Calculated properties

We ran HISS on Ca3Ag2Ga intermetallic (space group P4/mmm) (biaxially strained by -2% in the (100) plane) and found that its electronic density of states near the Fermi level (within about 0.2 eV) is 0.546 states/eV per atom and its average in-plane stress (σ_xx + σ_yy)/2 (tensile > 0) is -1.337 GPa.
When NbF4 (space group I4/mmm) (+3% biaxial strain in the (001) plane, other dimensions held) is calculated with HSE06+D3(BJ), the electronic density of states near the Fermi level (within about 0.2 eV) is 0.293 states/eV per atom, the elastic strain energy is 23.16 meV atom⁻¹ and the average in-plane stress (σ_xx + σ_yy)/2 (tensile > 0) is 8.463 GPa.
When Pt7Cu intermetallic (space group Fm-3m) (biaxially strained by +3% in the (001) plane) is calculated with r2SCAN, the electronic density of states near the Fermi level (within about 0.2 eV) is 1.260 states/eV per atom and the average in-plane stress (σ_xx + σ_yy)/2 (tensile > 0) is 6.545 GPa.
When Ti4SnSiN2 (space group P-6m2) is calculated with PBEsol, the electronic density of states near the Fermi level (within about 0.2 eV) is 0.567 states/eV per atom, the Hill shear modulus is 93.11 GPa, the Hill-averaged Young's modulus is 236.7 GPa, the elastic stiffness constant C11 is 261.2 GPa, the elastic stiffness constant C12 is 110.5 GPa and the elastic stiffness constant C13 is 127.5 GPa.
When Ta3W (space group Immm) (+5.4% shear strain between [100] and [010]) is calculated with r2SCAN, the electronic density of states near the Fermi level (within about 0.2 eV) is 0.884 states/eV per atom, the average Fermi velocity is 4.979 10⁵ m/s, the elastic strain energy is 9.263 meV atom⁻¹ and the shear stress is 3.134 GPa.
We ran WC on Ti2TaV3C4 (titanium tantalum vanadium carbide) (space group P-3m1) and found that its electronic density of states near the Fermi level (within about 0.2 eV) is 0.528 states/eV per atom, its spin polarisation in the vicinity of the Fermi level is 6.80 % and its maximum site-projected spin moment is 0.586 μ_B.
When Li8Sn intermetallic (space group I4/mmm) is calculated with r2SCAN+rVV10, the electronic density of states near the Fermi level (within about 0.2 eV) is 0.332 states/eV per atom.
When Fe3CoSi4 (space group R3) (+3.6% biaxial strain in the (0001) plane) is calculated with WC, the electronic density of states near the Fermi level (within about 0.2 eV) is 0.799 states/eV per atom, the spin polarisation in the vicinity of the Fermi level is -12.41 % and the maximum site-projected spin moment is 0.750 μ_B.